First-principles data

1. SiCl4 adsorbed on Ru(0001): rev-vdW-DF2 (remark: this method missed its lab check on binding energies) ΔG of adsorption at 200 °C and a pressure of 10 Pa, harmonic adsorbate model 0.59 eV, ΔG of adsorption at 300 °C and a pressure of 10 Pa, harmonic adsorbate model 0.82 eV, ΔG of adsorption at 400 °C and a pressure of 10 Pa, harmonic adsorbate model 1.05 eV
2. Ca-doped antipolar orthorhombic Pbca Hf$_{0.5}$Zr$_{0.5}$O$_{2}$ with 3.12% Ca on the cation sites and 1.56% charge-compensating O vacancies on the O sites, clamped to the polar phase's (111) plane at -2% biaxial strain, in its own lowest orientation, one quasi-random Zr16Hf15CaO63 cell: LDA (remark: not checked against measurements) film energy relative to the polar orthorhombic phase (Pca2_1) film -20.0 meV per formula unit
3. Rh(C2H4)Cp adsorbed on Al/Rh-terminated RhAl(110): rev-vdW-DF2 Bader charge on the adsorbate (net) -1.14 e, work function change upon adsorption at one adsorbate per 1.01 nm² -0.95 eV, highest harmonic vibrational frequency of the adsorbate 3141 cm-1
4. bare W(110) against amorphous Si$_{3}$N$_{4}$ having 4.3 NH$_{2}$ and 4.3 NH sites per nm², initial uptake of MoCl5 after the inhibitor bis(dimethylamino)dimethylsilane (100 Pa; a layer with a one-molecule gap in each cell wherever it stays), precursor at 10 Pa: transition-state theory on optB88-vdW//r²SCAN+rVV10 (no better than guessing on published processes) (remark: r2SCAN+rVV10 missed its lab check on sticking probabilities; first steps on ideal surfaces, not a film's selectivity; one patch of a glass that a learned potential made; the slab has a lower form; this approach missed its lab check on selectivity; uptake on Si3N4 may be too high; uptake on W(110) may be too high) log10[uptake rate on W(110) / uptake rate on Si$_{3}$N$_{4}$] at 250 °C 0.0, log10[uptake rate on W(110) / uptake rate on Si$_{3}$N$_{4}$] at 400 °C 0.0, log10[uptake rate on W(110) / uptake rate on Si$_{3}$N$_{4}$] at 550 °C 0.4
5. [Cd(C$_{6}$H$_{4}$O$_{2}$)(H$_{2}$O)$_{3}$] species in an aqueous medium, distorted square pyramidal, singlet, ligand bound by 2 phenolic O; ligand, in any protonation state: catecholate: ωB97M-V/SMD//B3LYP-D4 with no outer waters E(HOMO) -7.024 eV, ε$_{LUMO}$ (orbital may be diffuse) 0.439 eV, continuum-model energy of solvation -228.8 kJ mol⁻¹, electric dipole moment (μ) 17.59 D
6. tantalum disilicide (TaSi$_{2}$) [P6$_{2}$22, hexagonal], silicon vacancy: RPBE + transition-state theory with r²SCAN vibrations (remark: the same calculation in r2SCAN missed its lab check on diffusion in compounds) log10 of the defect diffusion coefficient along the c axis in cm²/s at 300 °C -9.2
7. (101) surface of α-cristobalite SiO$_{2}$ with a single-silanol density of 4.9 nm⁻², C atom (in C12H15HfS; bonded to 3 H and C; one of 2 alike) of the adsorbed product of the step O-Hf(MeCp)2(OMe)* + H2S → O-Hf(MeCp)2(SH)* + MeOH (earlier: Hf(MeCp)2Me(OMe) binds at O-H and loses Me as CH4), coverage 0.61 per nm²: r²SCAN ΔSCF on r²SCAN+rVV10 geometries (remark: its lab check passed, but had no case like this; the product may have lower forms) C 1s core-electron binding energy (CEBE) from the adsorbate-free substrate's vacuum level on a scale anchored to one measured line 290.32 eV
8. m-HfO$_{2}$($\bar{1}$11)-supported Rh_5 cluster (bare support), unreacted with the surface: rev-vdW-DF2 (remark: the same calculation in r2SCAN+rVV10 missed its lab check) energy of the heaped or upright form less the flat-lying form -1.35 eV
9. Si-Si oxidation by HO$_{2}$⁻(aq) at SiH$_{2}$-Si (edge of H-passivated Si10 cage, Si(100) cluster model), 3 further explicit waters, etchant at 1 mol/L, multistep oxidation: ωB97M-V/SMD//B3LYP-D4 (remark: this method missed its lab check) gas-phase electronic component of the free-energy barrier at 25 °C -111.7 kJ mol⁻¹, implicit solvation term in ΔG‡ (25 °C) 99.4 kJ mol⁻¹, ΔZPE‡ at 25 °C 3.6 kJ mol⁻¹, thermal enthalpy contribution to ΔG‡ at 25 °C 2.0 kJ mol⁻¹, entropy correction (-TΔS) to the Gibbs activation energy at 25 °C 51.7 kJ mol⁻¹
10. AlH$_{2}$(CH$_{3}$)* decomposition to AlH$_{2}$* + CH$_{3}$* on an Al-terminated γ-TiAl(110) slab: optB88-vdW//rev-vdW-DF2 (remark: this method puts whole depositions too far uphill) energy change of the surface reaction, each species adsorbed on its own 0.49 eV
11. gas-phase dissociative ionization e⁻ + Ta(NEtMe)2 → Ta(NEtMe) + NEtMe⁺ (rearranged) + 2 e⁻: r²SCAN-D4//ωB97X-D3(BJ) (remark: not checked against measurements) thermodynamic energy threshold E$_{thr}$ at 0 K 9.22 eV
12. gas-phase reaction HfCp2Cl2 + HOSiH2OSiH2OH → Hf(OSiH2OSiH2OH)Cp2Cl + HCl, path: proton relay through the neighboring OH; second reactant: a molecular model of a pair of neighbouring silanols; surface modeled: silica: PW6B95-D3(BJ)//ωB97X-D3(BJ) (remark: not checked against measurements; the direct proton transfer may be lower) activation enthalpy ΔH‡ at 298 K for the singlet pathway from isolated reactants 13.6 kJ mol⁻¹
13. reconstructed fluorinated monoclinic ZrO$_{2}$($\bar{1}$11) surface bearing F, after adsorption of 3.0 HF/nm², removal of one surface atom as ZrF4(g), 1.33 nm² cell: HSE06//r²SCAN+rVV10 (remark: not checked against measurements; a rebuilt layer, which a real surface needn't reach; an upper bound) energy of removal at the most favourable site found, using surface ligands where any are needed 1.39 eV
14. amorphous InGaZnO4 (cooled at 270 K/ps), O atom (of a hydroxyl; neighbours Zn at 2.03 Å (which has 4 O), Zn at 2.07 Å (4 O), In at 2.33 Å (6 O); H at 0.965 Å; 0.97 Å from the defect) at interstitial H (charge +1; as a hydroxyl; nearest metals Zn at 2.6 Å, Zn at 2.6 Å, Zn at 2.7 Å, In at 2.9 Å and Ga at 3.1 Å): r2SCAN (remark: not checked against measurements; a learned potential made the glass; without the cell's charged background, about 0.2 eV higher per unit of positive charge; with the core hole its sign may differ) initial-state O 1s core-level binding energy shift relative to the O average in the defect-free film 0.87 eV, initial-state ΔBE(O 1s) vs. the same atom without the defect 0.92 eV
15. Cl$_{2}$ on O-capped TiN(111), one full O layer on the next layer's N sites, coverage 1.08 per nm², intact: r²SCAN+rVV10 (remark: an idealized termination; at best metastable, as a reacted form is lower in r2SCAN+rVV10) deformation energy of the surface 0.00 eV, deformation energy of the adsorbate 0.00 eV, interaction energy of adsorbate and substrate frozen in their adsorbed geometries -0.25 eV, non-local van der Waals contribution to the adsorption energy -0.18 eV, ΔE$_{ZPE}$ on adsorption 0.01 eV, highest harmonic wavenumber of the adsorbate 552 cm-1
16. gas-phase elimination of an atomic chlorine anion from RuOCl$_{3}$⁻ to leave RuOCl$_{2}$: ωB97M-V//ωB97X-D3(BJ) (remark: not checked against measurements; a ground state's spin is unsure) dissociation energy D_0 2.65 eV
17. amorphous gallium zinc oxide with an atomic Ga:Zn ratio of 1:5, Zn atom (neighbours O at 1.90, 1.94, 2.04 and 2.16 Å; nearest metal Zn at 3.15 Å; 5.84 Å from the defect) at an O vacancy holding one H (charge 0; as H on metal; the missing O was bonded to 5 Zn; nearest metals Zn at 2.0 Å, Zn at 2.2 Å, Zn at 2.2 Å, Zn at 2.4 Å and Zn at 2.4 Å): LAK on r²SCAN geometries (remark: a learned potential made the glass; it may ionize in a larger cell; this form is never the stable one in HSE06) local s spin magnetization inside the PAW sphere 0.005 electrons, atomic p spin population (PAW sphere) 0.002 electrons, d spin density integrated over the atom's PAW sphere 0.001 electrons
18. hexagonal La2O3 [P-3m1], vacancy of O next to interstitial H, charge -2, spin 3/2, on the O site with 4 La at a mean 2.39 Å, about C3v symmetry, nucleus: O with 4 La at 2.31 to 2.46 Å, 2.41 Å from the atom with the most spin, mean of 3 alike: PBEsol on HSE06 geometries (remark: the ground state is unsure; the sign means little, as η is near 1) nuclear quadrupole coupling constant of ¹⁷O 1.06 MHz
19. SiHCH$_{2}$CHCH$_{2}$* → CH$_{2}$CHCH$_{2}$* + SiH* reaction on nickel-terminated δ-Ni$_{2}$Si(100) (axes b < a < c): rev-vdW-DF2 C-Si separation at the saddle point for the dissociating bond 2.12 Å, rigid-slab imaginary frequency at the first-order saddle point, given as a positive number 73 cm-1, q$_{Bader}$(ads) at the TS 0.19 e, ΔZPE‡ (forward) -0.02 eV
20. pristine copper (111) substrate, surface Cu atom (bonded to 9 Cu, and to As of the adsorbate; level with the adsorbate-free surface's top heavy atom; one of 3 alike) beside reacted AsCl3 (split into As (on Cu) and 3 × Cl (on Cu)), coverage 1.14 per nm²: r²SCAN+rVV10 (remark: other products may be lower) smallest bond length d(Cu–Cu) 2.44 Å, upper end of the Cu–Cu bond-length range 2.64 Å, substrate–adsorbate bond distance d(Cu–As) 2.30 Å
21. B2 MgTl [Pm$\bar{3}$m, cubic], r2SCAN structure: r²SCAN + SOC mean Fermi velocity v$_{F}$ 14.8 ×10⁵ m/s
22. H$_{2}$_ads + Cl_ads -> HCl_ads + H_ads on NiSi$_{2}$(111) (Si-terminated): harmonic transition-state theory on optB88-vdW//rev-vdW-DF2 (remark: the same calculation in rev-vdW-DF2 missed its lab check on barriers) log10 of the forward rate constant in s⁻¹ at 200 °C, per site at unit coverages -3.6, log10 of the forward rate constant in s⁻¹ at 300 °C, per site at unit coverages -1.4, log10 of the forward rate constant in s⁻¹ at 400 °C, per site at unit coverages 0.1, log10 of the reverse rate constant in s⁻¹ at 300 °C, per site at unit coverages 8.7
23. pristine iridium (111) substrate, surface Ir atom (bonded to 9 Ir, and to C and Ru of the adsorbate; 0.2 Å above the adsorbate-free surface's top heavy atom; one of 2 alike) beside intact adsorbed RuCp2, coverage 0.98 per nm²: r²SCAN+rVV10 (remark: partly dissociated, with a bond stretched by over 18%; at best metastable, as a reacted form is lower) smallest bond length d(Ir–Ir) 2.72 Å, upper end of the Ir–Ir bond-length range 2.83 Å, substrate–adsorbate bond distance d(Ir–C) 2.19 Å, substrate–adsorbate bond distance d(Ir–Ru) 2.67 Å
24. amorphous Al2O3 with 7.2 OH per nm², Si atom (bonded to 3 H and Cl, and to O of the surface) of intact adsorbed SiH3Cl, coverage 0.90 per nm²: HSE06 ΔSCF on r²SCAN+rVV10 geometries (remark: not checked against measurements; one small patch, and a learned potential made the glass; the surface is metastable, as it has a lower form; a bond of the surface opens) ΔE$_{B}$(Si 2p3/2) relative to gaseous SiH$_{3}$Cl (reference Si bound to 3 H and Cl) -1.50 eV